CHNH2* dissociation to NH2* + CH* on Si-terminated MoSi2(112) (tetragonal phase) was studied in RPBE//rev-vdW-DF2 (remark: the surface itself rearranges), where its reaction barrier measured from the adsorbed reactant equals 0.78 eV.
Within rev-vdW-DF2, the reaction MoO(PhEt)* → Mo(PhEt)* + O* on Mo(321) (PhEt: ethylbenzene) (remark: this method missed its lab check) is found to have a reaction barrier measured from the adsorbed reactant of 0.97 eV.
the splitting of adsorbed IrF into iridium and fluorine adatoms on the (111) face of iridium already covered with 3.9 carbon atoms per square nanometer (lateral cell area: 1.03 nm²) was studied in optB88-vdW//rev-vdW-DF2 (remark: the same calculation in rev-vdW-DF2 missed its lab check on clean surfaces' barriers; the saddle has no imaginary mode on a rigid slab; the layer rearranges into a higher form than its reference, and a lower one may exist; the search may have missed a lower arrangement of the layer), where its reaction barrier measured from the adsorbed reactant equals 1.66 eV, its reverse barrier height, E_b,rev, from products at infinite separation on the surface equals 0.31 eV and its transition-state destabilization relative to the clean surface, both energies referenced to the gas (positive = less stable) equals 0.31 eV.
Within r2SCAN+rVV10//rev-vdW-DF2, the reaction Al(N(CH3)2)Br* → AlBr* + N(CH3)2* on Al-terminated Al3Ti(110) (remark: the same calculation in rev-vdW-DF2 missed its lab check) is found to have a reaction barrier measured from the adsorbed reactant of 1.06 eV.
Within optB88-vdW//rev-vdW-DF2, the dissociation AlH(acac)* → AlH* + acac* on the Al/Rh-terminated RhAl(110) surface (acac: acetylacetonate) (remark: the same calculation in rev-vdW-DF2 missed its lab check; the saddle has no imaginary mode on a rigid slab; DFT didn't follow the whole path) is found to have a reaction barrier measured from the adsorbed reactant of 1.99 eV.
the elementary step Ru(CH2CHCHCH2)(CO)3* + * → Ru(CH2CHCHCH)(CO)3* + H* on Ru(0001) was studied in rev-vdW-DF2 (remark: this method missed its lab check), where its reaction barrier measured from the adsorbed reactant equals 0.29 eV and its saddle-point energy with respect to the gaseous reactant equals -3.93 eV.
SiH2Cl* → SiHCl* + H* on the Ni/Si-terminated NiSi(010) surface (lattice parameters b < a < c) was studied in RPBE//rev-vdW-DF2 (remark: the barrier may be too low, as DFT didn't follow the whole path), where its reaction barrier measured from the adsorbed reactant equals 0.31 eV.
Within RPBE//rev-vdW-DF2, the elementary step C2H5* → C2H4* + H* on the Al-terminated (001) surface of θ-phase CuAl2 at a preadsorbed O coverage of 10.9 nm⁻² (lateral cell area: 1.46 nm²) (remark: the surface itself rearranges; an adsorbed state may be short-lived; the layer has a lower arrangement that the search missed; may include a further rebuilding of the surface) is found to have a reaction barrier measured from the adsorbed reactant of 1.57 eV.
the bond-breaking step HCO* → CH* + oxygen adatom on rhodium (111) with a preadsorbed CHC density of 4.0 nm⁻² (lateral cell area: 1.01 nm²) was studied in rev-vdW-DF2 (remark: this method missed its lab check on clean surfaces' barriers; the surface itself rearranges; the layer rearranges into a lower form than its reference; counts from the reactant's rearranged layer), where its reaction barrier measured from the adsorbed reactant equals 1.64 eV.
Within rev-vdW-DF2, the elementary step Ti(NH3)Cl4* → Ti(NH2)Cl4* + H* at the N/Ti-terminated (100) surface of TiN (remark: this method missed its lab check; a much lower path may exist) is found to have a reaction barrier measured from the adsorbed reactant of 1.72 eV.
dissociation of adsorbed AlH(CH3)2Cl into Al(CH3)2Cl* and H* on Al-terminated Al3Ta(110) was studied in r2SCAN+rVV10//rev-vdW-DF2 (remark: the same calculation in rev-vdW-DF2 missed its lab check), where its reaction barrier measured from the adsorbed reactant equals 0.64 eV.
the reaction Sc(CH3C(O)CHC(CH2)O)(acac)2* → Sc(acac)2* + CH3C(O)CHC(CH2)O* on Al/Sc-terminated Al3Sc(111) (acac: acetylacetonate) was studied in r2SCAN+rVV10//rev-vdW-DF2 (remark: the same calculation in rev-vdW-DF2 missed its lab check), where its reaction barrier measured from the adsorbed reactant equals 0.87 eV.
the reaction SiH3SiH2SiH2* → SiH2SiH2* + SiH3* on Si/Ti-terminated C54-TiSi2(131) (axes a < b < c) was studied in optB88-vdW//rev-vdW-DF2 (remark: the same calculation in rev-vdW-DF2 missed its lab check; a bond is so stretched that an adsorbate may be little more than its pieces; the path may not begin at the reactant's pose), where its reaction barrier measured from the adsorbed reactant equals 0.49 eV.
the reaction MoO2(NH3)* → MoO2(NH2)* + H* on Mo/N-terminated β-Mo2N(001) was studied in r2SCAN+rVV10//rev-vdW-DF2 (remark: the same calculation in rev-vdW-DF2 missed its lab check), where its reaction barrier measured from the adsorbed reactant equals 1.46 eV.
the reaction Ru(CH3C(CH)C(CH2)CH3)* → Ru* + CH3C(CH)C(CH2)CH3* on Ru/Si-terminated CsCl-type RuSi(110) was studied in rev-vdW-DF2 (remark: this method missed its lab check; a much lower path may exist; an earlier saddle may be higher; only an estimate, as no saddle converged), where its reaction barrier measured from the adsorbed reactant equals 1.76 eV.
Within RPBE//rev-vdW-DF2, the reaction BBB* → B2* + B* on Si-terminated tetragonal WSi2(112) (remark: the surface itself rearranges; a lower path, on which other bonds change too, may exist; only an estimate, as no saddle converged) is found to have a reaction barrier measured from the adsorbed reactant of 1.18 eV.
Within RPBE//rev-vdW-DF2, the reaction Ni(iPr-amd)2* → Ni(CH3CH(CH3)NC(CH3)NC(CH3)CH3)(iPr-amd)* + H* on Al/Ni-terminated NiAl(110) (iPr-amd: N,N'-diisopropylacetamidinate) (remark: the reactant is unbound in this method, so this means little) is found to have a reaction barrier measured from the adsorbed reactant of 1.23 eV.